isolated slab with 8 metal-atom layers built from bulk P21/c Hf0.5Zr0.5O2 in the (110) orientation, Hf and Zr in alternate planes, at -3% biaxial strain, bare / r²SCAN+rVV10 (remark: not checked against measurements) / mean cation q_Bader (cation layer 7 from the higher-E_vac face): 2.63 e / mean cation q_Bader (cation layer 8 from the higher-E_vac face): 2.57 e
unsupported 8-cation-layer (101) slab cleaved from ferroelectric o-HfO2 (Pca21), polar axis c, with 2 H2O taken up on each face and 1 × (H⁺ taken off on the positive face and H⁺ added on the negative face) per 36 Å² cell / r²SCAN+rVV10 (remark: not checked against measurements) / average net cation charge from Bader analysis in cation layer 7, counted from the face with positive bound charge: 2.67 e / average net cation charge from Bader analysis in cation layer 8, counted from the face with positive bound charge: 2.65 e